DFT results

Compound & Case & Method & Remark & Gibbs energy of reaction at 25 °C [kJ/mol] \\
\hline
solution-phase reaction H$_2$SO$_4$ + SiF(OH)$_2$(OSiH$_3$) → SiF(OH)$_2$(OS(O)$_2$(OH)) + SiH$_3$(OH) (solvent: water) & un-ionized molecules at 1 M in pure water, without explicit solvation & LC-ωPBE-D3(BJ)/SMD//B3LYP-D4 & checked against only a few measurements & 29.4 \\
reaction HF + Si(OH)$_3$(CH$_2$SiH$_3$) → SiH$_3$(CH$_3$) + SiF(OH)$_3$ in aqueous solution & un-ionized molecules at 1 M in pure water, without explicit solvation & DLPNO-CCSD(T)/CBS//B3LYP-D4 plus ωB97M-V/SMD solvation & checked against only a few measurements; the continuum hydrates HF too weakly & -131.2 \\
reaction CH$_3$C(O)OOH + Si(OH)(GeH$_3$)(SiH$_3$)$_2$ → CH$_3$COOH + Si(OH)(GeH$_3$)(SiH$_3$)(OSiH$_3$) in aqueous solution & un-ionized molecules at 1 M in pure water, without explicit solvation & DLPNO-CCSD(T)/CBS//B3LYP-D4 plus ωB97M-V/SMD solvation & checked against only a few measurements & -527.9 \\
solution-phase reaction Si(CH$_3$)$_2$(OSiH$_3$)$_2$ + H$_3$PO$_4$ → Si(CH$_3$)$_2$(OSiH$_3$)(OP(O)(OH)$_2$) + SiH$_3$(OH) (solvent: water) & un-ionized molecules at 1 M in pure water, without explicit solvation & ωB97M-V/C-PCM//B3LYP-D4 & checked against only a few measurements & 9.3 \\
aqueous reaction HF + H14N6Si4 (SMILES N[Si]1(N)N[SiH2]N[SiH2]N[SiH2]N1) → SiF(NH2)2(NHSiH2NHSiH2NHSiH2NH2) & un-ionized molecules at 1 M in pure water, without explicit solvation & ωB97M-V/C-PCM//B3LYP-D4 & checked against only a few measurements & -56.1 \\
reaction H$_2$O$_2$ + SiH$_2$(OH)(PH$_2$) → H$_2$O + SiH$_2$(OH)(OPH$_2$) in aqueous solution & un-ionized molecules at 1 M in pure water, without explicit solvation & PBE0-D3(BJ)/SMD//B3LYP-D4 & checked against only a few measurements & -376.8 \\
reaction of Si(OH)(NH$_2$)$_2$(N(SiH$_3$)$_2$) with H$_2$O in water to form Si(OH)$_2$(NH$_2$)$_2$ and SiH$_3$(NHSiH$_3$) & un-ionized molecules at 1 M in pure water, without explicit solvation & ωB97M-V/C-PCM//B3LYP-D4 & checked against only a few measurements & -41.5 \\
solution-phase reaction NH$_2$OH + In(OH)$_2$(OIn(OH)$_2$(H$_2$O))(H$_2$O) → In(OH)$_2$(ONH$_2$)(H$_2$O) + In(OH)$_3$(H$_2$O) (H2O solvent) & un-ionized molecules at 1 M in pure water, without explicit solvation & PBE0-D3(BJ)/SMD//B3LYP-D4 & checked against only a few measurements & 19.5 \\